First-principles data

amorphous SiO2 surface with an OH density of 4.1 nm⁻², TiBr4 adsorbed, supercell area of 1.45 nm²
functional: r2SCAN+rVV10
remark: one patch of a glass that a learned potential made; the reference surface relaxed to a lower form; the slab has a lower form
d(Ti_ads–O_surf), shortest: 2.20 angstrom
max. Δd/d0 of the molecule's Ti-Br bonds on adsorption: 5 %
total Bader charge of the adsorbed molecule: 0.00 e